{"compound": "La3Bi3O11", "space_group": "Pn-3", "method": "r²SCAN", "volume per atom [Å^3/atom]": 15}
{"compound": "AuNbTa3", "space_group": "P-1", "method": "r²SCAN", "hyperbolic bandwidth [eV]": 0.00, "mean interband ε″ (800–2500 nm)": 68}